DFT results

1. ordered In₀.₅Ga₀.₅S (space group R3m, No. 160), two-dimensional crystal, 1-layer: PBE0@PBE (remark: doubtful) ionization potential 7.1 eV
2. chalcopyrite magnesium silicon nitride, (110)-oriented surface, d_slab = 4.9 Å: PW91 ionization potential 5.1 eV